Computed values

Calculations on CaMg<sub>26</sub>O<sub>27</sub> (space group Fm-3m) with r2SCAN+rVV10 yield a formation enthalpy of -3.0 eV per atom.

With PBEsol, we obtain for PdAl<sub>3</sub> (10-12) (space group P6<sub>3</sub>/mmc) (remark: perhaps lowered by a distortion) a surface energy of 0.8 J m⁻².

With r²SCAN, we obtain for kesterite Ag<sub>2</sub>CdSnSe<sub>4</sub> an ε<sub>∞</sub> (r2SCAN) of 9.04.

Calculations on Nb<sub>7</sub>C<sub>6</sub> (12-32) (space group R-3) with PBEsol yield a surface energy of 2.0 J m⁻².

With r2SCAN+rVV10, we obtain for CsCuTeS<sub>3</sub> (space group P2<sub>1</sub>3) a magnetization M of 0.0 μ_B/atom.

With r²SCAN, we obtain for Zr<sub>3</sub>C<sub>2</sub>Te (space group P6<sub>3</sub>/mmc) a calculated density of 7.17 g/cm3, an E<sub>coh</sub> of 6.78 eV per atom and a Fermi-level density of states of 0.17 per eV per atom.

With r²SCAN, we obtain for Hf<sub>2</sub>InN (20-23) (space group P6<sub>3</sub>/mmc) a surface energy of 1.7 J m⁻².

With r²SCAN, we obtain for Sc<sub>2</sub>CoAs (space group Pmmn) a shear modulus of elasticity of 43 GPa and a Young's modulus E of 111 GPa.